CsAu2P (Cmcm)
functional: HSE06
E$_{form}$: -0.48 eV/atom

RuNi4Si10 (R-3m)
functional: OFR2
E$_{form}$: -0.35 eV/atom